First-principles data

Calculations on Al4GaIn3Sb8 (Pm) with PBEsol (remark: doubtful: the gap is so narrow that the bands may be inverted) yield a directional harmonic mean hole mass ⟨1/m_h*⟩⁻¹ of 0.076 m₀.